| Formula | Space group | Method | Remark | Highest zone-center phonon frequency [cm⁻¹] |
|---|---|---|---|---|
| Zn2GeSiN4 | I-4, No. 82 | PET-OMat-S (machine-learned potential) | without LO-TO splitting | 802 |